ZrTi7Au2Ag2 (I4mm, No. 107) by r2SCAN meta-GGA → volume 17.6 Å³ per atom
In8AlGaAs10 (Cm, No. 8) by MACE-MPA-0+D3(BJ) (machine-learned potential) → volume 27.5 Å³ per atom